RPBE on r2SCAN geometries run on zirconium disilicide (Cmcm), manganese diffusion via vacancies, on Zr's site, paired with a vacancy of Zr, axes c < a < b (remark: not checked against measurements) finished: binding energy of the solute–vacancy pair (positive values mean binding) = 0.04 eV